DFT results

crystal	case	functional	remark	formation energy (charge 0) [eV]
interstitial O near the interface of HfO2 on Si(001)	0.5 Å into the amorphous HfO2 from interface 1, the upper (001) face of Si against HfO2, bonded to 1 Hf + 2 Si at charge 0, bonded to 1 Hf + 1 Si at charge -2, Fermi level at the VBM of Si, against O2 molecules	HSE	one site in one model; the defect moves or rebonds away from this site; not converged with the cell's size; not checked against measurements	-4.28